First-principles data

r2SCAN with HSE06 band edges gives a hydrogen interstitial defect in SnZnCu2Se3S (P1) an E(+/0) - E_VBM of 0.90 eV, an E_CBM - E(+/0) of 0.01 eV, an E(0/-) - E_VBM of 0.91 eV and an E_CBM - E(0/-) of 0.00 eV.
r2SCAN predicts that the complex formed by a tungsten atom occupying a hafnium lattice site and an aluminum atom occupying a zirconium lattice site in HZO (Pc) (ordered alloy structure) has an E(2+/+) - E_VBM of 0.09 eV, an E(+/0) - E_VBM of 2.74 eV, an E(0/-) - E_VBM of 3.09 eV, an E(-/2-) - E_VBM of 3.96 eV and an E(2-/3-) - E_VBM of 4.20 eV.